DFT results

h-BN [P6$_3$/mmc], Be-Be pair (Be$_{\mathrm{B}}$–Be$_{\mathrm{B}}$), at the measured lattice, charge -1, spin 1/2, about C2 symmetry by DD-PBE0 on HSE06 geometries → total boron spin population 0.02 electrons, total beryllium spin population 0.04 electrons, total nitrogen spin population 0.94 electrons